With r²SCAN ΔSCF on r²SCAN+rVV10 geometries, we obtain for a C atom (in C3H8N; bonded to 2 H, N and C; one of 2 alike) of reacted Hf(NEtMe)4 (split into C6H16HfN2 (on O and Si) and 2 × C3H8N (on Si)) on dried amorphous SiO2, with strained, exposed Si and 1.4 free OH per nm² (coverage 0.69 per nm²) (remark: not checked against measurements; one small patch, and a learned potential made the glass; the surface is metastable, as it has a lower form; other products may be lower) a C 1s XPS peak shift in binding energy, referenced to C with bonds to 2 H, N and C in Hf(NEtMe)4 vapour of 0.32 eV, an initial-state part of the C 1s shift (relative to C bonded to 2 H, N and C in gaseous Hf(NEtMe)4) of 0.87 eV and a final-state (screening) part of the C 1s shift (relative to C bonded to 2 H, N and C in gaseous Hf(NEtMe)4) of -0.55 eV.